First-principles data

* beta-Si3N4, Fe_Si center, charge -2, spin 2, about Cs symmetry, nucleus: N with 2 Si at 1.65 Å and 1 Fe at 1.95 Å, 1.95 Å from the atom with the most spin: HSE06 ¹⁴N A-tensor eigenvalue of smallest magnitude 1.64 MHz, principal component of A(¹⁴N) with the second-largest magnitude 2.68 MHz, largest-magnitude principal value of the ¹⁴N hyperfine tensor 3.97 MHz, core-polarization correction to the ¹⁴N Fermi-contact hyperfine coupling -0.57 MHz